RuCo₂Si (Fm3̄m, cubic) (lattice parameters set to Co₂FeSi values) was studied in PBE+D2, where its net moment equals 0.82 μB per atom.

Within GGA-PBEsol, CuNiCo (I4mm, tetragonal) (+2% biaxial strain parallel to (100), zero out-of-plane strain) is found to have a net moment of 0.74 μB per atom.

Within GGA-PBE, NiVAs2 (Pmn21) (+1.6% uniaxial strain along [100], other dimensions held) is found to have a net moment of 0.25 μB per atom.

MoCo₂Sr₅O₁₀ (I4/mmm, tetragonal) was studied in r²SCAN, where its net moment equals 0.41 μB per atom.

Within GGA-PBEsol, VTiO₄ (P4̄2₁m, tetragonal) (-3% uniaxial deformation along [110]) is found to have a net moment of 0.17 μB per atom.

Within GGA-PBE, Ni (nickel) is found to have a net moment of 0.64 μB per atom. As measured, it has a saturation moment per atom of 0.6 μB (bulk value).

Within DFT-LDA, FeNi₃ (R3̄m, rhombohedral) is found to have a net moment of 1.07 μB per atom. Experimentally, Fe0.25Ni0.75 (Pm-3m) has a saturation moment per atom of 1.22 μB (single crystal, 300 K, atomically ordered, volume magnetization).

Within r²SCAN, GaSc₃Cu₂O₈ (R3̄m, rhombohedral) (biaxial ε∥ = -1.5%, (112̄0) plane) is found to have a net moment of 0.14 μB per atom.

Ca2Cr2O5 (Pbam) (+1% biaxial strain in the (001) plane) was studied in GGA-PBEsol (remark: not the ground state), where its net moment equals 0.66 μB per atom.

Within PBE+U, Zn₁₀RhEu₃ (Pmmm, orthorhombic) is found to have a net moment of 1.57 μB per atom.

PdPtFeMn (Pmmm, orthorhombic) (at 2.5 GPa) was studied in GGA-PBE, where its net moment equals 0.00 μB per atom.

Within RPBE, Ga₂Co₃Ag₂Fe₃ (P4mm, tetragonal) is found to have a net moment of 1.29 μB per atom.